Calculated properties

Cr2MnAl in F-43m by r2SCAN -> μ_0M_s 0.80 T, spin polarization ratio at the Fermi level 50 %
SrV6O11 in P21/m by r²SCAN+U -> μ_0M_s 0.37 T
triclinic AlMn3O6 in P-1 by r²SCAN+U -> μ_0M_s 0.59 T, spin polarization ratio at the Fermi level 100 %
CrNi3Pd4 in C2/m by r2SCAN -> μ_0M_s 0.36 T, spin polarization ratio at the Fermi level -50 %
orthorhombic Mn2FrF6 in Imma by r²SCAN+U -> μ_0M_s 0.70 T
rhombohedral NpO2F2 in R-3m by r²SCAN+rVV10 -> μ_0M_s 0.15 T
triclinic Ti4Y3CaO12 in P1 by r²SCAN+U -> μ_0M_s 0.15 T
orthorhombic Ni4Cr in Immm by r2SCAN -> μ_0M_s 0.47 T, spin polarization ratio at the Fermi level -50 %
monoclinic UAcRb2Se4 in P2/m by r²SCAN+rVV10 -> μ_0M_s 0.13 T